* CaGeZn3 (P4mm): PET-OMat-S (machine-learned potential) bulk modulus B0 58 GPa
* Cu2GaLa (R-3m): HSE06 hybrid DFT elastic stiffness constant C13 52.00 GPa, elastic stiffness constant C33 83.02 GPa, elastic stiffness constant C44 21.91 GPa, Poisson's ratio from the Hill-averaged bulk and shear moduli 0.318, longitudinal sound speed in the polycrystalline material 4.003 km s⁻¹, transverse sound velocity vt of the polycrystalline aggregate 2.068 km s⁻¹
* delta-AuSn (P63/mmc): r2SCAN meta-GGA phonon-induced electrical resistivity parallel to the basal plane at 300 K 10.77 uOhm cm, c-axis electron-phonon resistivity at 300 K 14.87 uOhm cm, e-ph coupling constant 0.541, electron MFP at 300 K 9.767 nm; vs experimental value: resistivity 10 μΩ cm (nickel arsenide structure, 298 K, approximate)
* ZrNb2C2 (R-3m): BEEF-vdW formation energy per atom -0.69 eV per atom
* Sn4Ge3Pb2Si (R3m): HSE06 hybrid DFT formation energy per atom 0.21 eV per atom
* NbS4W2 (C2/m): r2SCAN meta-GGA electronic density of states near the Fermi level (within about 0.2 eV) 0.397 states/eV per atom
* AgNiP (F-43m): DFT-LDA theoretical band gap 0.00 eV
* Ir5Mo (Cmmm), at 4 GPa: GGA-PBEsol electronic density of states near the Fermi level (within about 0.2 eV) 0.719 states/eV per atom
* AuIn2Sn (Pm): SevenNet-0 (machine-learned potential) volume per atom 25.6 Å3/atom
* Mo3Nb2Ta (P4mm): HSEsol volume per atom 16.2 Å3/atom
* Au2Pt3 (P-3m1): HSE06 hybrid DFT (remark: without LO-TO splitting) highest Γ-point phonon frequency 154 1/cm
* Pb2SiO4 (lead orthosilicate) (I4/mmm): vdW-DF3-opt2 (remark: doubtful: the cell is unstable against strain in DFT) elastic stiffness constant C11 185.1 GPa, elastic stiffness constant C12 102.9 GPa, elastic stiffness constant C13 62.90 GPa, elastic stiffness constant C33 112.9 GPa, elastic stiffness constant C44 -3.83 GPa
* SrCo2O3 (Cmmm): r2SCAN meta-GGA (remark: doubtful) magnetic moment 0.45 μ_B/atom
* AuB (P4/nmm): rSCAN electronic density of states near the Fermi level (within about 0.2 eV) 0.305 states/eV per atom, mean Fermi velocity ⟨vF⟩ 6.660 10⁵ m/s
* S6Te2Zr (C2/m), -1% biaxial strain in the (001) plane: r2SCAN+D3(BJ) theoretical minimum direct energy gap 1.152 eV
* AuCuSc2 (Fm-3m): GGA-PBEsol softest optical mode frequency at q = 0 (negative if unstable) 59.34 1/cm